{"compound": "diamond-cubic Ge", "space_group": "Fd-3m", "system": "Al on Ge's site next to C on Ge's site, at the measured lattice, charge -1, C3v symmetry", "method": "DFT (PBEsol)", "bond length Al-C (at the defect, 64-site cell, one k-point) [Å]": 2.059}